Compound	System	Functional	Remark	Result
clean Ru(0001)	reaction C2H5S* + H2O → EtSH + OH* at a full inhibitor layer of ethanethiol (bound by EtSH → C2H5S* + ½ H2; 6.3 per nm²), 1.57 nm² of surface per supercell	RPBE//r2SCAN+rVV10	r2SCAN+rVV10 missed its lab check on layers' densities and losses	reaction energy before product desorption, relative to the separated reactants 1.72 eV; ΔE_rxn (separated reactants → separated products) 0.09 eV; gaseous product desorption energy -1.64 eV
ring opening of cyclic C6* to a C6* chain on the Mo(110) surface	chain-C6: a chain of bare carbon atoms, ring-C6: a ring of bare carbon atoms	RPBE//rev-vdW-DF2	not checked against measurements	reaction energy with each species adsorbed separately -1.17 eV
Cl-terminated α-cristobalite SiO2(101) (4.9 Cl/nm²)	reaction Ru(tmm)(CO)3 → Ru(tmm)(CO)2* + CO (Ru(tmm)(CO)3 = tricarbonyl(trimethylenemethane)ruthenium), 1.63 nm² of surface per supercell	rev-vdW-DF2//r2SCAN+rVV10	not checked against measurements	reaction energy before product desorption, relative to the separated reactants 1.26 eV; ΔE_rxn (separated reactants → separated products) 1.38 eV; gaseous product desorption energy 0.12 eV